According to HSEsol, monoclinic SnSi2Ge3N8 (Pm) (remark: doubtful: it includes the strain energy of another functional's geometry) has an E_mix (ref. Si3Ge3N8 and Sn3Ge3N8, both Pm) of 71.59 meV/atom.